DFT results

helium–thallium neutral-atom pair in isolation, lowest electronic state found, relative to the separate atoms | scalar-relativistic ωB97M-V (remark: not checked against measurements) | interaction potential at an internuclear distance of 0.1 Å 9837.8 eV | interaction potential at an internuclear distance of 0.125 Å 6696.1 eV | interaction potential at an internuclear distance of 0.15 Å 4760.2 eV | interaction potential at an internuclear distance of 0.2 Å 2645.8 eV | interaction potential at an internuclear distance of 0.25 Å 1634.5 eV | interaction potential at an internuclear distance of 0.3 Å 1085.2 eV
an isolated pair of neutral Si and Ga atoms, lowest electronic state found, relative to the separate atoms | scalar-relativistic CCSD(T) (remark: not checked against measurements) | interaction potential at an internuclear distance of 2 Å -1.307 eV | interaction potential at an internuclear distance of 2.2 Å -2.122 eV
beryllium–argon neutral-atom pair in isolation, lowest electronic state found, relative to the separate atoms | scalar-relativistic PBE0 (remark: not checked against measurements) | interaction potential at an internuclear distance of 0.07 Å 9332.5 eV | interaction potential at an internuclear distance of 0.1 Å 5549.0 eV | interaction potential at an internuclear distance of 0.125 Å 3916.0 eV | interaction potential at an internuclear distance of 0.15 Å 2911.5 eV | interaction potential at an internuclear distance of 0.2 Å 1785.4 eV | interaction potential at an internuclear distance of 0.25 Å 1180.7 eV
beryllium–palladium neutral-atom pair in isolation, lowest electronic state found, relative to the separate atoms | scalar-relativistic r2SCAN (remark: not checked against measurements) | interaction potential at an internuclear distance of 0.4 Å 741.1 eV | interaction potential at an internuclear distance of 0.45 Å 533.7 eV | interaction potential at an internuclear distance of 0.5 Å 394.4 eV | interaction potential at an internuclear distance of 0.6 Å 228.3 eV | interaction potential at an internuclear distance of 0.7 Å 136.8 eV | interaction potential at an internuclear distance of 0.8 Å 82.27 eV
yttrium–tellurium neutral-atom pair in isolation, lowest electronic state found, relative to the separate atoms | scalar-relativistic LDA (remark: not checked against measurements) | interaction potential at an internuclear distance of 0.8 Å 601.0 eV | interaction potential at an internuclear distance of 0.9 Å 377.1 eV | interaction potential at an internuclear distance of 1 Å 247.2 eV | interaction potential at an internuclear distance of 1.1 Å 166.8 eV | interaction potential at an internuclear distance of 1.2 Å 113.5 eV | interaction potential at an internuclear distance of 1.3 Å 77.23 eV
carbon–gallium neutral-atom pair in isolation, lowest electronic state found, relative to the separate atoms | scalar-relativistic PBE0 (remark: not checked against measurements) | interaction potential at an internuclear distance of 0.9 Å 46.26 eV | interaction potential at an internuclear distance of 1 Å 29.05 eV | interaction potential at an internuclear distance of 1.1 Å 17.57 eV | interaction potential at an internuclear distance of 1.2 Å 9.996 eV | interaction potential at an internuclear distance of 1.3 Å 5.054 eV | interaction potential at an internuclear distance of 1.4 Å 1.915 eV
isolated system of two neutral ruthenium atoms, lowest electronic state found, relative to the separate atoms | scalar-relativistic ωB97M-V (remark: not checked against measurements) | interaction potential at an internuclear distance of 1.3 Å 36.03 eV | interaction potential at an internuclear distance of 1.4 Å 19.18 eV | interaction potential at an internuclear distance of 1.5 Å 9.207 eV | interaction potential at an internuclear distance of 1.6 Å 3.513 eV | interaction potential at an internuclear distance of 1.8 Å -0.956 eV | interaction potential at an internuclear distance of 2 Å -1.595 eV
helium–tin neutral-atom pair in isolation, lowest electronic state found, relative to the separate atoms | scalar-relativistic CCSD(T) (remark: not checked against measurements) | interaction potential at an internuclear distance of 1.4 Å 4.227 eV | interaction potential at an internuclear distance of 1.5 Å 2.863 eV | interaction potential at an internuclear distance of 1.6 Å 1.964 eV | interaction potential at an internuclear distance of 1.8 Å 0.950 eV | interaction potential at an internuclear distance of 2 Å 0.463 eV | interaction potential at an internuclear distance of 2.2 Å 0.219 eV
an isolated pair of neutral Al and Re atoms, lowest electronic state found, relative to the separate atoms | scalar-relativistic LDA (remark: not checked against measurements) | interaction potential at an internuclear distance of 0.25 Å 9157.0 eV | interaction potential at an internuclear distance of 0.3 Å 5819.8 eV | interaction potential at an internuclear distance of 0.35 Å 3891.9 eV | interaction potential at an internuclear distance of 0.4 Å 2707.4 eV | interaction potential at an internuclear distance of 0.45 Å 1931.1 eV | interaction potential at an internuclear distance of 0.5 Å 1395.7 eV
aluminum–ruthenium neutral-atom pair in isolation, lowest electronic state found, relative to the separate atoms | scalar-relativistic Hartree-Fock (remark: not checked against measurements) | interaction potential at an internuclear distance of 1.1 Å 63.38 eV | interaction potential at an internuclear distance of 1.2 Å 41.08 eV | interaction potential at an internuclear distance of 1.3 Å 26.74 eV | interaction potential at an internuclear distance of 1.4 Å 17.33 eV | interaction potential at an internuclear distance of 1.5 Å 11.31 eV | interaction potential at an internuclear distance of 1.6 Å 7.254 eV
boron–sulfur neutral-atom pair in isolation, lowest electronic state found, relative to the separate atoms | scalar-relativistic MP2 (remark: not checked against measurements) | interaction potential at an internuclear distance of 1.3 Å -2.546 eV | interaction potential at an internuclear distance of 1.4 Å -4.731 eV
beryllium–tantalum neutral-atom pair in isolation, lowest electronic state found, relative to the separate atoms | scalar-relativistic CCSD(T) (remark: not checked against measurements; lacks spin-orbit coupling, which matters here) | interaction potential at an internuclear distance of 2.2 Å -0.393 eV